{"formula": "trigonal Pb2H2O2ClBr", "sg": "P3m1", "xc": "DFT-LDA", "atomic volume [A^3/atom]": 18.1}
{"formula": "Y2SnGe", "sg": "Amm2", "case": "3 + 3 superlattice", "xc": "HSE", "atomic volume [A^3/atom]": 25.0}
{"formula": "orthorhombic ordered Sn0.5Ge0.5S2", "sg": "P2221", "case": "2/2 superlattice", "xc": "r²SCAN", "remark": "doubtful", "directionally averaged hole effective mass (harmonic mean) [m_e]": 0.693}
{"formula": "La2Rh2B2CN", "sg": "P4mm", "case": "1 + 1 superlattice", "xc": "r²SCAN", "electronic DOS in a window of about ±0.4 eV centered on the Fermi energy [states/eV per atom]": 0.301}
{"formula": "monoclinic BiKSTe", "sg": "P21/m", "xc": "MACE-MPA-0 (machine-learned potential)", "isotropic shear modulus μ (Hill approximation) [GPa]": 15.56, "modulus of elasticity (Hill average) [GPa]": 38.95, "ν_H": 0.251, "longitudinal wave velocity of the polycrystalline aggregate [km/s]": 2.999, "transverse elastic wave velocity in the polycrystal [km/s]": 1.729, "Debye temperature derived from elastic moduli [K]": 179.1}
{"formula": "tetragonal ordered Ba0.5Ca0.5Ag2Ge2", "sg": "P4/nmm", "case": "2/2 superlattice", "xc": "PET-MAD-S 1.6 (machine-learned potential)", "isotropic shear modulus μ (Hill approximation) [GPa]": 31.54, "modulus of elasticity (Hill average) [GPa]": 81.79, "ν_H": 0.297, "longitudinal wave velocity of the polycrystalline aggregate [km/s]": 3.977, "transverse elastic wave velocity in the polycrystal [km/s]": 2.139, "Debye temperature derived from elastic moduli [K]": 255.0}
{"formula": "MAX-phase GaTi2C", "xc": "HSE", "electronic DOS in a window of about ±0.4 eV centered on the Fermi energy [states/eV per atom]": 0.268}
{"formula": "orthorhombic Pd2V5Nb5", "sg": "Pmmm", "case": "1/1 superlattice", "xc": "PET-OMAD-S (machine-learned potential)", "incompressibility [GPa]": 169}